First-principles data

HgO (space group P3221), Ni substituting for Hg, 1 in 12
functional: vdW-DF-cx
remark: doubtful: it includes the strain energy of another functional's geometry
ΔE_sub: 0.31 eV

beta-Li3O4Ta, tin replacing tantalum, sublattice concentration 1/4
functional: vdW-DF
remark: doubtful: it includes the strain energy of another functional's geometry
ΔE_sub: 8.10 eV

IrPS3Se (space group P-1, No. 2), bismuth replacing selenium, sublattice concentration 1/6
functional: HSE06+D3(BJ)
ΔE_sub: 1.88 eV

CuP3Si2 (space group Cc, No. 9), arsenic replacing phosphorus (site 2 of 3), sublattice concentration 1/18
functional: HSE06 hybrid DFT
remark: doubtful: the cell isn't fully relaxed
ΔE_sub: 0.30 eV

YAg8Al4 (space group C2/m), Li substituting for Ag (12-fold site), 1 in 16
functional: r2SCAN meta-GGA
remark: doubtful: it includes the strain energy of another functional's geometry
ΔE_sub: -0.22 eV

Sb2SrZn (space group P4/nmm, No. 129), calcium replacing strontium, sublattice concentration 1/8
functional: HSE06 hybrid DFT
ΔE_sub: 0.30 eV

Al16Ni7Ti6 (space group Fm-3m, No. 225), zinc replacing aluminum (12-fold site), sublattice concentration 1/16
functional: DFT-LDA
remark: doubtful: it includes the strain energy of another functional's geometry
ΔE_sub: 0.48 eV

Cu2S5Sb2, titanium replacing antimony in a sheet, sublattice concentration 1/8
functional: DFT-LDA
remark: doubtful: it includes the strain energy of another functional's geometry
ΔE_sub: -3.16 eV

Al3Co3Ta2 (space group P-4m2, No. 115), copper replacing cobalt (next to 4 Al, 4 Co and 4 Ta), sublattice concentration 1/12
functional: PET-OMat-S (machine-learned potential)
ΔE_sub: 0.42 eV

C11b AlCr2 (space group I4/mmm, No. 139), indium replacing aluminum, sublattice concentration 1/9
functional: r2SCAN meta-GGA
ΔE_sub: 1.51 eV

In2Pt (space group Fm-3m, No. 225), tin replacing platinum, sublattice concentration 1/8
functional: PET-OMat-S (machine-learned potential)
ΔE_sub: 1.88 eV

Br2TaTe2 (space group C2/m, No. 12), iodine replacing tellurium (4-fold site), sublattice concentration 1/16
functional: rVV10
ΔE_sub: -0.33 eV